We ran r2SCAN meta-GGA on the complex formed by substitutional N and the C interstitial (N_Si–C_i) in silicon (Si) (charge -1, C1 symmetry, local vibrational mode: the 4th highest of 5) and found that its harmonic wavenumber is 633 cm-1 and its harmonic wavenumber (¹³C in place of ¹²C at the defect's C) is 614 cm-1.
We ran r2SCAN+rVV10 on silicon-doped Hf0.5Zr0.5O2 in the polar Pca2_1 phase, Si on 9.38% of cation sites (stress-free, one quasi-random Zr15Hf14Si3O64 cell) and found that its density is 7.769 g/cm³ and its effective polar phonon frequency is 259 cm-1.